amorphous SiO2 with 4.1 OH per nm², band of the antisymmetric C-H stretch of CH2 bonded to C and O (mixed with the antisymmetric C-H stretch of CH3 bonded to C; one mode per cell) at the reacting site after the step O-H* + SiMe3(OEt) → O-SiMe2(OEt)* + CH4, 1.5 nm² cell; DFT (PBEsol) (remark: such values missed their lab check in r2SCAN+rVV10; one small patch, and a learned potential made the glass; the product may have lower forms); harmonic frequency ω 2997 cm⁻¹